Simulation summary

Rb₂PbCl₄ (C2/m) / PET-OMat-S (machine-learned potential) (remark: doubtful: it relaxed to a cell whose proportions differ from the given one's by over 8%) / incompressibility: 13 GPa
MgAs₂O₆ (P4̄2₁m) / SevenNet-0 (machine-learned potential) / incompressibility: 144 GPa